DFT results

Q: What does r2SCAN+rVV10 give for KTl2UBr8 (space group P2/m)?
A: The hole effective mass at 2 degrees from the crystallographic c direction is 1.2 m_e, the hole effective mass along the b axis is 3.6 m_e and the hole mass 2° off the bc-plane normal is 4.5 m_e.